Q: What does PBE+D3(BJ) give for ordered Bi2S1.5Te1.5 [C2/m] (remark: doubtful: the result may have an error that comes from the set-up or the analysis)?
A: The mean first-shell distance ⟨R⟩ for the Bi site is 2.932 Å.